At the DD-PBE0 on HSE06 geometries level, the vacancy-O pair (v_{Si}–O_{i}) in β-Si3N4 (charge +3, spin 1/2, about C1 symmetry, nucleus: N with 1 N at 1.35 Å and 2 Si at 1.79 to 1.89 Å, 1.35 Å from the atom with the most spin) shows an isotropic hyperfine parameter A_iso of ¹⁴N of 8.26 MHz, a nitrogen-14 anisotropic hyperfine parameter (A∥ − a)/2 of 13.5 MHz, a quadrupolar coupling constant CQ for nitrogen-14 of 5.06 MHz and a net spin within the atom's Voronoi cell of 0.239 electrons.

At the r²SCAN on HSE06 geometries level, a missing Si atom in sinoite (Si2N2O) (charge -3, spin 1/2, about C1 symmetry, nucleus: N with 2 Si at 1.65 to 1.67 Å, with the most spin) (remark: in a test radical the isotropic part was over 25% off the all-electron value) shows an isotropic hyperfine parameter A_iso of ¹⁴N of 55.9 MHz and a nitrogen-14 anisotropic hyperfine parameter (A∥ − a)/2 of 32.4 MHz.

According to r²SCAN on HSE06 geometries, the Al-N pair (Al_{Ga}–N_{i}) in wurtzite GaN (P6_3mc, #186) (charge +2, spin 1/2, about C1 symmetry, nucleus: N with 4 Ga at 1.88 to 1.95 Å, 3.84 Å from the atom with the most spin) (remark: in a test radical the isotropic part was over 25% off the all-electron value) has an isotropic hyperfine parameter A_iso of ¹⁴N of 7.06 MHz and a nitrogen-14 anisotropic hyperfine parameter (A∥ − a)/2 of 1.81 MHz.